Calculated properties

gas-phase reaction BHMe2 → BMe2 + H / a collision-limit estimate on r2SCAN-D4//PBE0-D3(BJ) (remark: not checked against measurements) / log10 of the upper limit to the high-pressure-limit rate constant (s⁻¹) at 200 °C -28.6 / log10 of the upper limit to the high-pressure-limit rate constant (s⁻¹) at 300 °C -20.7 / log10 of the upper limit to the high-pressure-limit rate constant (s⁻¹) at 400 °C -15.1
the gas-phase reaction TaCl2(OiPr)3 → TaCl2(OiPr)2 + OiPr / a collision-limit estimate on ωB97M-V//PBE0-D3(BJ) (remark: not checked against measurements) / log10 of the upper limit to the high-pressure-limit rate constant (s⁻¹) at 200 °C -26.1 / log10 of the upper limit to the high-pressure-limit rate constant (s⁻¹) at 300 °C -17.9 / log10 of the upper limit to the high-pressure-limit rate constant (s⁻¹) at 400 °C -12.1
gas-phase reaction SeH(SiMe3) → SeH + SiMe3 / a collision-limit estimate on ωB97M-V//PBE0-D3(BJ) (remark: not checked against measurements) / log10 of the upper limit to the high-pressure-limit rate constant (s⁻¹) at 200 °C -20.9 / log10 of the upper limit to the high-pressure-limit rate constant (s⁻¹) at 300 °C -14.3 / log10 of the upper limit to the high-pressure-limit rate constant (s⁻¹) at 400 °C -9.6
the gas-phase reaction W(NtBu)2(OMe)2 → W(NtBu)2(OMe) + OMe / a collision-limit estimate on PBE0-D3(BJ) (remark: not checked against measurements) / log10 of the upper limit to the high-pressure-limit rate constant (s⁻¹) at 200 °C -24.8 / log10 of the upper limit to the high-pressure-limit rate constant (s⁻¹) at 300 °C -17.0 / log10 of the upper limit to the high-pressure-limit rate constant (s⁻¹) at 400 °C -11.5
gas-phase reaction YCl2(OEt) → YCl2 + OEt / a collision-limit estimate on PBE0-D3(BJ) (remark: not checked against measurements) / log10 of the upper limit to the high-pressure-limit rate constant (s⁻¹) at 200 °C -32.9 / log10 of the upper limit to the high-pressure-limit rate constant (s⁻¹) at 300 °C -23.8 / log10 of the upper limit to the high-pressure-limit rate constant (s⁻¹) at 400 °C -17.5
the gas-phase reaction RuI3 → RuI2 + I / a collision-limit estimate on CCSD(T)//PBE0-D3(BJ) (remark: not checked against measurements; spin-orbit coupling is treated only roughly; the program warned about an electronic state) / log10 of the upper limit to the high-pressure-limit rate constant (s⁻¹) at 200 °C -1.1 / log10 of the upper limit to the high-pressure-limit rate constant (s⁻¹) at 300 °C 1.8 / log10 of the upper limit to the high-pressure-limit rate constant (s⁻¹) at 400 °C 3.8
gas-phase reaction InH2(OEt) → InH(OEt) + H / a collision-limit estimate on r2SCAN-D4//PBE0-D3(BJ) (remark: not checked against measurements) / log10 of the upper limit to the high-pressure-limit rate constant (s⁻¹) at 200 °C -14.0 / log10 of the upper limit to the high-pressure-limit rate constant (s⁻¹) at 300 °C -8.7 / log10 of the upper limit to the high-pressure-limit rate constant (s⁻¹) at 400 °C -4.9
gas-phase reaction InMe3(NMe3) → InMe3 + NMe3 / a collision-limit estimate on r2SCAN-D4//PBE0-D3(BJ) (remark: not checked against measurements) / log10 of the upper limit to the high-pressure-limit rate constant (s⁻¹) at 200 °C 9.7 / log10 of the upper limit to the high-pressure-limit rate constant (s⁻¹) at 300 °C 11.2 / log10 of the upper limit to the high-pressure-limit rate constant (s⁻¹) at 400 °C 12.2
gas-phase reaction GaCl2(NHiPr) → GaCl2 + NHiPr / a collision-limit estimate on ωB97M(2)//PBE0-D3(BJ) (remark: not checked against measurements) / log10 of the upper limit to the high-pressure-limit rate constant (s⁻¹) at 200 °C -18.6 / log10 of the upper limit to the high-pressure-limit rate constant (s⁻¹) at 300 °C -11.8 / log10 of the upper limit to the high-pressure-limit rate constant (s⁻¹) at 400 °C -7.1
the gas-phase reaction GaF3(NH3) → GaF3 + NH3 / a collision-limit estimate on ωB97M-V//PBE0-D3(BJ) (remark: not checked against measurements) / log10 of the upper limit to the high-pressure-limit rate constant (s⁻¹) at 200 °C 0.4 / log10 of the upper limit to the high-pressure-limit rate constant (s⁻¹) at 300 °C 3.3 / log10 of the upper limit to the high-pressure-limit rate constant (s⁻¹) at 400 °C 5.3
gas-phase reaction [InMe2(OAc)]2 → 2 InMe2(OAc) / a collision-limit estimate on CCSD(T)//PBE0-D3(BJ) (remark: not checked against measurements) / log10 of the upper limit to the high-pressure-limit rate constant (s⁻¹) at 200 °C 10.3 / log10 of the upper limit to the high-pressure-limit rate constant (s⁻¹) at 300 °C 12.1
gas-phase reaction Ir(iPr-amd)3 → Ir(iPr-amd)2 + iPr-amd, iPr-amd: N,N'-diisopropylacetamidinato / a collision-limit estimate on ωB97M(2)//PBE0-D3(BJ) (remark: not checked against measurements) / log10 of the upper limit to the high-pressure-limit rate constant (s⁻¹) at 200 °C -12.7 / log10 of the upper limit to the high-pressure-limit rate constant (s⁻¹) at 300 °C -6.5 / log10 of the upper limit to the high-pressure-limit rate constant (s⁻¹) at 400 °C -2.1
the gas-phase reaction Zr(nPr)(OMe)3 → Zr(OMe)3 + nPr / a collision-limit estimate on CCSD(T)//PBE0-D3(BJ) (remark: not checked against measurements) / log10 of the upper limit to the high-pressure-limit rate constant (s⁻¹) at 200 °C -10.7 / log10 of the upper limit to the high-pressure-limit rate constant (s⁻¹) at 300 °C -5.2 / log10 of the upper limit to the high-pressure-limit rate constant (s⁻¹) at 400 °C -1.4
gas-phase reaction AlH2Me → AlHMe + H / a collision-limit estimate on ωB97M(2)//PBE0-D3(BJ) (remark: not checked against measurements) / log10 of the upper limit to the high-pressure-limit rate constant (s⁻¹) at 200 °C -22.4 / log10 of the upper limit to the high-pressure-limit rate constant (s⁻¹) at 300 °C -15.5 / log10 of the upper limit to the high-pressure-limit rate constant (s⁻¹) at 400 °C -10.6
gas-phase reaction Zn(iBu)2 → Zn(iBu) + iBu / a collision-limit estimate on ωB97M(2)//PBE0-D3(BJ) (remark: not checked against measurements) / log10 of the upper limit to the high-pressure-limit rate constant (s⁻¹) at 200 °C -12.3 / log10 of the upper limit to the high-pressure-limit rate constant (s⁻¹) at 300 °C -6.5 / log10 of the upper limit to the high-pressure-limit rate constant (s⁻¹) at 400 °C -2.4
gas-phase reaction Se(iBu)2 → Se(iBu) + iBu / a collision-limit estimate on CCSD(T)//PBE0-D3(BJ) (remark: not checked against measurements) / log10 of the upper limit to the high-pressure-limit rate constant (s⁻¹) at 200 °C -9.6 / log10 of the upper limit to the high-pressure-limit rate constant (s⁻¹) at 300 °C -4.3 / log10 of the upper limit to the high-pressure-limit rate constant (s⁻¹) at 400 °C -0.6
gas-phase reaction GeH3(NiPr2) → GeH3 + NiPr2 / a collision-limit estimate on CCSD(T)//PBE0-D3(BJ) (remark: not checked against measurements) / log10 of the upper limit to the high-pressure-limit rate constant (s⁻¹) at 200 °C -13.2 / log10 of the upper limit to the high-pressure-limit rate constant (s⁻¹) at 300 °C -7.7 / log10 of the upper limit to the high-pressure-limit rate constant (s⁻¹) at 400 °C -3.7
gas-phase reaction NbF4(OEt) → NbF4 + OEt / a collision-limit estimate on ωB97M-V//PBE0-D3(BJ) (remark: not checked against measurements) / log10 of the upper limit to the high-pressure-limit rate constant (s⁻¹) at 200 °C -21.8 / log10 of the upper limit to the high-pressure-limit rate constant (s⁻¹) at 300 °C -14.6 / log10 of the upper limit to the high-pressure-limit rate constant (s⁻¹) at 400 °C -9.5
gas-phase reaction BMe3(NMe3) → BMe3 + NMe3 / a collision-limit estimate on ωB97M-V//PBE0-D3(BJ) (remark: not checked against measurements; at the collision or kT/h limit) / log10 of the upper limit to the high-pressure-limit rate constant (s⁻¹) at 300 °C 13.1
gas-phase reaction TaCl4(SH) → TaCl4 + SH / a collision-limit estimate on PBE0-D3(BJ) (remark: not checked against measurements) / log10 of the upper limit to the high-pressure-limit rate constant (s⁻¹) at 200 °C -12.6 / log10 of the upper limit to the high-pressure-limit rate constant (s⁻¹) at 300 °C -7.3 / log10 of the upper limit to the high-pressure-limit rate constant (s⁻¹) at 400 °C -3.6
gas-phase reaction LaCp2Me → LaCp2 + Me / a collision-limit estimate on ωB97M-V//PBE0-D3(BJ) (remark: not checked against measurements) / log10 of the upper limit to the high-pressure-limit rate constant (s⁻¹) at 200 °C -13.7 / log10 of the upper limit to the high-pressure-limit rate constant (s⁻¹) at 300 °C -8.4 / log10 of the upper limit to the high-pressure-limit rate constant (s⁻¹) at 400 °C -4.7
gas-phase reaction BCpMe2 → BCpMe + Me / a collision-limit estimate on PBE0-D3(BJ) (remark: not checked against measurements) / log10 of the upper limit to the high-pressure-limit rate constant (s⁻¹) at 200 °C -23.5 / log10 of the upper limit to the high-pressure-limit rate constant (s⁻¹) at 300 °C -16.2 / log10 of the upper limit to the high-pressure-limit rate constant (s⁻¹) at 400 °C -11.0
the gas-phase reaction GeHBr3 → GeHBr2 + Br / a collision-limit estimate on CCSD(T)//PBE0-D3(BJ) (remark: not checked against measurements) / log10 of the upper limit to the high-pressure-limit rate constant (s⁻¹) at 200 °C -18.1 / log10 of the upper limit to the high-pressure-limit rate constant (s⁻¹) at 300 °C -11.9 / log10 of the upper limit to the high-pressure-limit rate constant (s⁻¹) at 400 °C -7.6
gas-phase reaction BMe2(OEt) → BMe2 + OEt / a collision-limit estimate on ωB97M-V//PBE0-D3(BJ) (remark: not checked against measurements) / log10 of the upper limit to the high-pressure-limit rate constant (s⁻¹) at 200 °C -42.7 / log10 of the upper limit to the high-pressure-limit rate constant (s⁻¹) at 300 °C -31.7 / log10 of the upper limit to the high-pressure-limit rate constant (s⁻¹) at 400 °C -23.9